NbOCl3 (P-421m), +2.4% uniaxial strain along [100] by rev-vdW-DF2 (remark: doubtful) => direction-averaged hole mass mh (harmonic mean) 2.410 m_e
WS₃ (tungsten trisulfide) (Imma, No. 74), biaxially strained by -1% in the (010) plane by GFN1-xTB (tight binding) => volume per atom 19.1 Å³ per atom